* AlBN2 (#4): r2SCAN meta-GGA volume 9.3 Å³ per atom
* Cs5InTe4 (#23): r2SCAN+rVV10 density 3.95 g/cm³, energy above competing phases 33 meV/atom, cohesive energy 2.79 eV/atom
* Ba3HfSe5 (#189): r2SCAN meta-GGA net moment 0.00 μB per atom
* Ga2Mo4O9 (P-3c1): r2SCAN+U bulk modulus 210 GPa
* TiO2 (#62): r2SCAN meta-GGA shear modulus 23 GPa, Young's modulus 52 GPa [measured: TiO2 (rutile, P42/mnm): shear modulus 115 GPa; TiO2 (tetragonal): Young's modulus 283 GPa]
* Mg2MnAl3 (#194): a learned potential, on a structure that the potential relaxed and DFT didn't volume by a learned potential, on a structure that it relaxed and DFT didn't 17.48 Å³ per atom, formation energy by a learned potential, on a structure that it relaxed and DFT didn't -0.074 eV per atom, energy above rivals by a learned potential, on a structure that it relaxed and DFT didn't 80 meV per atom
* Th3P2N2 (#199): r2SCAN meta-GGA density 9.64 g/cm³, energy above competing phases 468 meV/atom, cohesive energy 6.27 eV/atom
* NiGa3O3 (#1): r2SCAN meta-GGA net moment 0.00 μB per atom
* MnO (Pca21): r2SCAN+U calculated band gap 1.00 eV [measured: MnO (Fm-3m): band gap 3.6 eV (298 K)]
* BaCuGaP2 (Pmc21): r2SCAN meta-GGA net moment 0.00 μB per atom
* NiAlO2 (#21): r2SCAN+U calculated least direct gap 1.58 eV
* WFeSi (#63): r2SCAN meta-GGA net moment 0.00 μB per atom